Calculated properties

| Compound | Space group | Case | Functional | Remark | Result |
|---|---|---|---|---|---|
| tetragonal Co1 Mo1 Ru1 Ti3 | P4mm | Ta-for-Ti substitution (next to 4 Mo and 4 Ru), doped with 16.7% tantalum and biaxially strained by +0.5% in the (001) plane | revPBE | - | electronic density of states near the Fermi level (within about 0.4 eV) 0.733 states/eV per atom; electron spin polarization in an energy window around E_F 2.94 %; net spin magnetization integrated over the cell 0.695 μ_B; highest spin moment of any atom 0.607 μ_B |
| W2MoSi6 | Fmmm | - | PBE | - | electronic density of states near the Fermi level (within about 0.4 eV) 0.128 states/eV per atom |
| Nb4WCN4 | P3m1 | P substituting for C, 1 in 4 | PBEsol | - | electronic density of states near the Fermi level (within about 0.4 eV) 0.209 states/eV per atom |
| monoclinic MoTe2 | - | - | PBE | - | electronic density of states near the Fermi level (within about 0.4 eV) 0.362 states/eV per atom |
| SrCo2As2 | I4/mmm | - | PBE | - | electronic density of states near the Fermi level (within about 0.4 eV) 0.734 states/eV per atom; electron spin polarization in an energy window around E_F 15.92 %; highest spin moment of any atom 0.508 μ_B |
| α-Ta | - | - | PBEsol | - | electronic density of states near the Fermi level (within about 0.4 eV) 1.304 states/eV per atom |
| NiO | Fm-3m | - | PBE | not the ground state; doubtful | electronic density of states near the Fermi level (within about 0.4 eV) 0.583 states/eV per atom |
| cubic Al2 Ni1 Ru1 | Fm-3m | Au-for-Ni substitution, sublattice concentration 1/8 | rev-vdW-DF2 | - | electronic density of states near the Fermi level (within about 0.4 eV) 0.414 states/eV per atom |
| Ti2CGe MAX phase | P63/mmc | neutral Ti vacancy, 32-atom cell | r²SCAN | - | electronic density of states near the Fermi level (within about 0.4 eV) 0.350 states/eV per atom |
| WZr2TiN4 | P4/mmm | - | PBE | - | electronic density of states near the Fermi level (within about 0.4 eV) 0.485 states/eV per atom |
| tetragonal Co2 Ni1 Ru1 Si8 | P4/mmm | Ga-for-Co substitution, sublattice concentration 1/4 | PBE | - | electronic density of states near the Fermi level (within about 0.4 eV) 0.273 states/eV per atom |
| rhombohedral C1 Nb3 P2 | R32 | neutral vacant P site, 24-atom host supercell | PBEsol | doubtful | electronic density of states near the Fermi level (within about 0.4 eV) 0.576 states/eV per atom |
| NbSi3C4 | P3m1 | neutral Si-on-Nb antisite, 32-atom cell | LAK | - | electronic density of states near the Fermi level (within about 0.4 eV) 0.148 states/eV per atom |
| tetragonal N3 Ta2 Ti1 | I4/mmm | neutral vacant N site (next to 5 Ta and 1 Ti), 30-atom host supercell | PBEsol | - | electronic density of states near the Fermi level (within about 0.4 eV) 0.383 states/eV per atom |
| Li2AgIn | F-43m | - | rev-vdW-DF2 | - | electronic density of states near the Fermi level (within about 0.4 eV) 0.334 states/eV per atom |
| Na4RuPtSb4 | P-1 | neutral Pt-on-Na antisite (15-fold site), 30-atom cell | BLYP | - | electronic density of states near the Fermi level (within about 0.4 eV) 0.484 states/eV per atom |